DFT results

## Ca2CuGe3 (P6/mmm)
r2SCAN results
mean atomic volume: 21.4 Å³ per atom

## CuInGaO4 (R3m, No. 160)
r2SCAN+U results
spontaneous magnetization: 0.14 T

## MgInGa4 (F-43m, No. 216)
r2SCAN results
In 5s partial density of states at the Fermi level per eV per In atom: 0.19
In 5p partial density of states at the Fermi level per eV per In atom: 0.35
Ga 4s partial density of states at the Fermi level per eV per Ga atom: 0.12
Ga 4p partial density of states at the Fermi level per eV per Ga atom: 0.34

## SrMgAu2Zn (I-4m2, No. 119)
r2SCAN results
remark: metallic, and in good metals electrons carry most of the heat
ratio of bulk modulus to shear modulus: 3.30
longitudinal wave velocity: 3.24 km/s
S-wave velocity V_S: 1.50 km/s
average elastic wave velocity v_m: 1.69 km/s
Θ_D: 179 K
κ_ph,min: 0.44 W/m·K